DFT results

| formula | space group | functional | cell volume per atom [Å3/atom] |
|---|---|---|---|
| Mg<sub>2</sub>ZrSnN<sub>4</sub> | P2/m | r2SCAN meta-GGA | 11.3 |
| LuInAl<sub>2</sub>O<sub>6</sub> | P4/mmm | DFT (PBEsol) | 9.8 |